Simulation summary

orthorhombic Zn₅Mg₇Ca in Imm2 / DFT-r2SCAN / plasma frequency: 5.12 eV / rms Fermi velocity: 7.90 ×10⁵ m/s / resistivity times mean free path: 15.8 ×10⁻¹⁶ Ω m² / lowest plasma frequency: 4.79 eV / highest plasma frequency: 5.66 eV / resistivity times mean free path along best axis: 13.7 ×10⁻¹⁶ Ω m²
trigonal Ti₃N₂ in P3̄m1 / DFT-r2SCAN / plasma frequency: 3.52 eV / rms Fermi velocity: 2.85 ×10⁵ m/s / resistivity times mean free path: 12.0 ×10⁻¹⁶ Ω m² / lowest plasma frequency: 3.51 eV / highest plasma frequency: 3.53 eV / resistivity times mean free path along best axis: 11.8 ×10⁻¹⁶ Ω m²
tetragonal InRh₃Nb₂ in P4/mmm / DFT-r2SCAN / plasma frequency: 5.48 eV / rms Fermi velocity: 5.04 ×10⁵ m/s / resistivity times mean free path: 8.83 ×10⁻¹⁶ Ω m² / lowest plasma frequency: 4.92 eV / highest plasma frequency: 5.75 eV / resistivity times mean free path along best axis: 7.96 ×10⁻¹⁶ Ω m²
InZrSeS in R3m / DFT-r2SCAN / plasma frequency: 3.49 eV / rms Fermi velocity: 4.63 ×10⁵ m/s / resistivity times mean free path: 20.6 ×10⁻¹⁶ Ω m² / lowest plasma frequency: 1.81 eV / highest plasma frequency: 4.07 eV / resistivity times mean free path along best axis: 15.2 ×10⁻¹⁶ Ω m²
tetragonal PtPdNa₄H₄ in P4/mmm / DFT-r2SCAN / plasma frequency: 1.51 eV / rms Fermi velocity: 4.55 ×10⁵ m/s / resistivity times mean free path: 106 ×10⁻¹⁶ Ω m² / lowest plasma frequency: 0.50 eV / highest plasma frequency: 1.81 eV / resistivity times mean free path along best axis: 74.3 ×10⁻¹⁶ Ω m²
MgAu2Zn4 in P42/mnm / DFT-r2SCAN / plasma frequency: 6.71 eV / rms Fermi velocity: 11.1 ×10⁵ m/s / resistivity times mean free path: 12.7 ×10⁻¹⁶ Ω m² / lowest plasma frequency: 6.30 eV / highest plasma frequency: 7.46 eV / resistivity times mean free path along best axis: 10.8 ×10⁻¹⁶ Ω m²
Mg2CoRuP2 in Ibam / DFT-r2SCAN / plasma frequency: 2.55 eV / rms Fermi velocity: 2.78 ×10⁵ m/s / resistivity times mean free path: 22.9 ×10⁻¹⁶ Ω m² / lowest plasma frequency: 2.26 eV / highest plasma frequency: 2.77 eV / resistivity times mean free path along best axis: 20.1 ×10⁻¹⁶ Ω m²
Mg2Zr3Rh3 in P63/mcm / DFT-r2SCAN / plasma frequency: 3.46 eV / rms Fermi velocity: 3.26 ×10⁵ m/s / resistivity times mean free path: 14.8 ×10⁻¹⁶ Ω m² / lowest plasma frequency: 2.95 eV / highest plasma frequency: 4.31 eV / resistivity times mean free path along best axis: 10.0 ×10⁻¹⁶ Ω m²
tetragonal Zn₂Ru in I4₁/amd / DFT-r2SCAN / plasma frequency: 3.42 eV / rms Fermi velocity: 4.02 ×10⁵ m/s / resistivity times mean free path: 21.5 ×10⁻¹⁶ Ω m² / lowest plasma frequency: 1.97 eV / highest plasma frequency: 3.95 eV / resistivity times mean free path along best axis: 16.4 ×10⁻¹⁶ Ω m²
CaIr2Ga9 in P6/mmm / DFT-r2SCAN / plasma frequency: 3.14 eV / rms Fermi velocity: 7.00 ×10⁵ m/s / resistivity times mean free path: 35.5 ×10⁻¹⁶ Ω m² / lowest plasma frequency: 2.99 eV / highest plasma frequency: 3.43 eV / resistivity times mean free path along best axis: 30.4 ×10⁻¹⁶ Ω m²
rhombohedral Zn₂Rh₃Si₂ in R3̄m / DFT-r2SCAN / plasma frequency: 5.62 eV / rms Fermi velocity: 6.15 ×10⁵ m/s / resistivity times mean free path: 10.9 ×10⁻¹⁶ Ω m² / lowest plasma frequency: 4.43 eV / highest plasma frequency: 6.13 eV / resistivity times mean free path along best axis: 8.87 ×10⁻¹⁶ Ω m²
tetragonal Pa₃N₄Se in P4/mmm / DFT-r2SCAN / plasma frequency: 0.85 eV / rms Fermi velocity: 1.69 ×10⁵ m/s / resistivity times mean free path: 123 ×10⁻¹⁶ Ω m² / lowest plasma frequency: 0.81 eV / highest plasma frequency: 0.94 eV / resistivity times mean free path along best axis: 92.6 ×10⁻¹⁶ Ω m²
rhombohedral Rh₃Er₂Ge in R3̄m / DFT-r2SCAN / plasma frequency: 4.44 eV / rms Fermi velocity: 5.01 ×10⁵ m/s / resistivity times mean free path: 13.4 ×10⁻¹⁶ Ω m² / lowest plasma frequency: 3.47 eV / highest plasma frequency: 5.92 eV / resistivity times mean free path along best axis: 7.75 ×10⁻¹⁶ Ω m²
orthorhombic AlHf₃O in Cmcm / DFT-r2SCAN / plasma frequency: 3.70 eV / rms Fermi velocity: 4.18 ×10⁵ m/s / resistivity times mean free path: 16.2 ×10⁻¹⁶ Ω m² / lowest plasma frequency: 2.32 eV / highest plasma frequency: 4.91 eV / resistivity times mean free path along best axis: 9.74 ×10⁻¹⁶ Ω m²
Mg2HfPd9 in P4/mmm / DFT-r2SCAN / plasma frequency: 4.49 eV / rms Fermi velocity: 3.79 ×10⁵ m/s / resistivity times mean free path: 11.4 ×10⁻¹⁶ Ω m² / lowest plasma frequency: 3.80 eV / highest plasma frequency: 4.79 eV / resistivity times mean free path along best axis: 10.4 ×10⁻¹⁶ Ω m²
Hf6PtAl2 in P-62m / DFT-r2SCAN / plasma frequency: 3.82 eV / rms Fermi velocity: 4.07 ×10⁵ m/s / resistivity times mean free path: 14.7 ×10⁻¹⁶ Ω m² / lowest plasma frequency: 1.79 eV / highest plasma frequency: 6.12 eV / resistivity times mean free path along best axis: 6.13 ×10⁻¹⁶ Ω m²